First-principles data

Formula; Symmetry; System; Theory; Remark; Result
intermediate in the gas-phase formation of Al(CH₃)ClI and Al(CH₃)I₂ from Al(CH₃)₂Cl and AlI₃ via ligand exchange; -; singlet, with both the old and the new bonds; ωB97M-V//ωB97X-D3(BJ); not checked against measurements; enthalpy at 298 K relative to the separated reactants -85.6 kJ/mol
clean monoclinic ZrO₂(1̄11) surface; -; "C atom (in C4F4; bonded to 2 C, and to Zr of the surface) of reacted hexafluorobutadiene (split into C4F4 (on O and Zr) and 2 × F (on Zr)), coverage 0.75 per nm²"; r2SCAN ΔSCF on r2SCAN+rVV10 geometries; "not checked against measurements; other products may be lower"; initial-state part of the C 1s shift (relative to C bonded to 2 C and F in gaseous C4F6) -2.69 eV
cyclo[C(CH₂CH₃)CH₂CH₂CH₂CH₂CH]* on Ru(0001); -; -; RPBE//rev-vdW-DF2; the same calculation in rev-vdW-DF2 missed its lab check; "adsorption energy (negative if bound) 0.44 eV; formation energy (against CH4(g) and H2(g)) 7.94 eV"
amorphous indium gallium zinc oxide with an atomic ratio of In:Ga:Zn = 1:3:2; -; "Ga atom (bonded to 4 O; 3.86 Å from the defect) at an O vacancy holding one H (charge +1; as H on metal; the missing O was bonded to 2 Ga and 1 Zn; nearest metals Ga at 1.7 Å, Zn at 1.9 Å, Ga at 2.1 Å, Ga at 2.9 Å and In at 3.5 Å)"; LAK on r2SCAN geometries; "such values missed their lab check; a learned potential made the glass"; quadrupole coupling C_Q of ⁷¹Ga 11.0 MHz
amorphous Ga-Zn oxide (Ga:Zn = 1:5); -; "Zn atom (neighbours O at 1.87, 1.94, 2.00 and 2.07 Å; nearest metal Zn at 3.02 Å; 2.45 Å from the defect) at interstitial H (charge +1; as a hydroxyl; nearest metals Zn at 2.3 Å, Zn at 2.4 Å, Zn at 2.5 Å, Zn at 2.7 Å and Zn at 3.0 Å)"; LAK ΔSCF on r2SCAN geometries; "not checked against measurements; a learned potential made the glass; without the cell's charged background, about 0.2 eV higher per unit of positive charge"; core-level Zn 2p binding-energy shift (relative to its element's mean in the defect-free film) -0.14 eV
parallel bilayer of WS2 on MoS2 midway between AbA BcB and AbA CaC stacking; -; sites lettered from the bottom, anions in capitals, strained to a common lattice; HSE06-D3(BJ) on r2SCAN+rVV10 geometries; not checked against measurements; electrostatic potential step (vacuum above minus below) 20.3 mV
MoSi₂; I4/mmm; Re_{Mo}; r2SCAN + defect scattering theory; "not checked against measurements; only the initial slope, as a whole at.% may add far less; may not be converged with the cell's size"; "residual resistivity in the dilute limit (averaged over directions) 19.4 μΩ cm per at.%; residual resistivity in the dilute limit (along a) 23.5 μΩ cm per at.%; residual resistivity in the dilute limit (along c) 11.2 μΩ cm per at.%"
substitutional Al on the N site in the TiN(001)/m-HfO₂(010)/TiN(001) metal–insulator–metal stack; -; 2.4 Å from the electrode's outer plane at interface 1, at a site bonded to 5 Ti, 9.4×10¹³ per cm²; HSE06; "one site in one model; the defect moves or rebonds away from this site"; Bader charge of the Al atom 2.52 e